Computed values

An O atom (in C2H3O2; bonded to C, and to La of the surface; accepting an H bond from O) of the adsorbed product of the step OH* + AcOH → OAc* + H2O on hydroxylated (0001) surface of hexagonal La2O3 with 10.0 OH groups per nm² (coverage 0.83 per nm²) was studied in r2SCAN ΔSCF on r2SCAN+rVV10 geometries (remark: not checked against measurements; one of several forms of this termination; the surface is metastable, as it has a lower form; the product may have lower forms; a little less sure, as it converged slowly), where its O 1s binding energy shift relative to O bonded to C in gas-phase AcOH equals -2.48 eV and its final-state component ΔE_final of the O 1s shift from O bonded to C in AcOH gas equals -1.79 eV.

Interstitial argon in wurtzite beryllium oxide [P6_3mc] was studied in DFT-HSE06 (remark: the carriers may be the host's own; a lower state may be missing; this method missed its lab check), where its minimum stable charge state equals -4 e.

Within DFT-r2SCAN, a free-standing (001) nanofilm (thickness 1.79 nm) of platinum silicide [Pnma] (24 atomic layers, both faces Si-terminated and cut 0.66 Å above the next Pt layer) is found to have a g(E_F), electronic density of states per atom at the Fermi level of 0.222 states/(eV atom).

a dangling bond on a Si atom back-bonded to three Si atoms, with H added, near the interface between HfSiO4 and Si(001) (0.7 Å into the Si from interface 1, the upper (001) face of Si against HfSiO4) was studied in DFT-HSE06 (remark: one site in one model; shallow levels aren't counted; a lower structure may be missing), where its stable charge q for E_V ≤ E_F ≤ E_C of Si equals 0.00 e.

An O atom (bonded to 2 In and 2 Zn; 3.91 Å from the defect) at an O vacancy with one H 3.9 Å away (charge -1; as H on metal; the missing O was bonded to 1 In and 3 Zn; the metals nearest to the vacant site are Zn at 1.5 Å, Zn at 1.7 Å, Zn at 1.8 Å, Zn at 2.6 Å and Zn at 2.9 Å) in amorphous In-Zn-O with In:Zn = 1:3 was studied in DFT-r2SCAN (remark: not checked against measurements; a learned potential made the glass; metals trap two of the electrons, and in HSE06 such forms are almost never as stable as charge +1; without the cell's charged background, about 0.2 eV higher per unit of positive charge; with the core hole its sign may differ), where its initial-state ΔBE(O 1s) vs. the O mean in the defect-free film equals -0.39 eV and its initial-state oxygen 1s core-electron binding energy minus that of the same atom without the defect equals -0.32 eV.

Rhenium replacing gallium in α-gallium oxide was studied in DFT-r2SCAN, where its Bader charge of the Re atom in charge state +4 equals 3.11 e, its Bader charge of the Re atom in charge state +3 equals 2.86 e, its Bader charge of the Re atom in charge state +2 equals 2.59 e and its Bader charge of the Re atom in charge state +1 equals 2.27 e.

Within DFT (LDA), Co at the Σ3 (112)[1-10] symmetric tilt grain boundary in fcc Ir (substituting for Ir, 1.38 solute atoms per nm²) is found to have a magnetic moment of the Co solute of 1.01 μ_B.

A surface O atom (bonded to H and 3 In; 0.1 Å above the adsorbate-free surface's top heavy atom) beside reacted H2O2 (split into HO2 (on In) and H (on O)) on bare bixbyite In2O3(111) (coverage 0.56 per nm²) was studied in PBEsol ΔSCF on r2SCAN+rVV10 geometries (remark: other products may be lower), where its O 1s binding energy (referenced to the vacuum level of the adsorbate-free surface, calibrated to one measured line) equals 537.14 eV and its O 1s CLS relative to the substrate component equals 2.04 eV.